{"formula": "Fe3Sn", "sg": "Fm-3m", "xc": "DFT-LDA", "remark": "doubtful: it includes the strain energy of another functional's geometry", "enthalpy of formation [eV per atom]": 0.1}
{"formula": "barium calcium tungstate", "sg": "#87", "case": "K_{Ba}, 1 in 6", "xc": "DFT (PBE)", "remark": "doubtful: it includes the strain energy of another functional's geometry", "ΔE_sub [eV]": 4.3}
{"formula": "La3YO6", "sg": "#156", "case": "As_{O} (site 4 of 6), 1 in 18", "xc": "DFT-LDA", "remark": "doubtful: it includes the strain energy of another functional's geometry", "ΔE_sub [eV]": 7.1}
{"formula": "MoSeTe", "sg": "#187", "case": "V_{Te} (q = 0), 24-atom cell, from the pure elements", "xc": "DFT-LDA", "remark": "doubtful: it includes the strain energy of another functional's geometry", "ΔEf [eV]": 2.5}
{"formula": "InGaAlSb3(100) slab", "sg": "#44", "case": "6.7 Å film", "xc": "DFT (PBEsol)", "remark": "doubtful", "electron work function [eV]": 4.7}
{"formula": "ferroelectric lithium niobate(11-20) slab", "case": "7.8 Å film", "xc": "DFT (PBE)", "avg. NN distance rNN [Å]": 1.879, "extent of the slab's atomic coordinates along the surface normal [Å]": 8.143, "minimum atomic pair distance r_min [Å]": 1.767}
{"formula": "potassium hexafluorobismuthate", "sg": "#206", "xc": "PBEsol+D3(BJ)", "remark": "doubtful: it includes the strain energy of another functional's geometry", "enthalpy of formation [eV per atom]": -2.2}
{"formula": "ZnMnTe2", "sg": "#149", "xc": "SevenNet-l3i5 (machine-learned potential)", "remark": "not the ground state", "bulk modulus K [GPa]": 45}